| crystal | case | method | remark | initial-state Bader charge of Hf (no core hole) [e] | Q_Bader of Hf (final state, incl. core-hole charge) [e] |
|---|---|---|---|---|---|
| bare m-HfO2(-111) surface | surface Hf atom (bonded to 6 O and H; 1.4 Å below the adsorbate-free surface's top heavy atom) beside intact adsorbed SiH3(NiPr2), coverage 0.76 per nm² | r2SCAN on r2SCAN+rVV10 geometries | at best metastable, as a reacted form is lower | 2.60 | 2.70 |